Simulation summary

DFT-HSE06 run on CdHg3Se4Sn4 (space group P3m1) finished: energy of mixing from HgSnSe and CdSnSe in the P3m1 structure = 7.634 meV/atom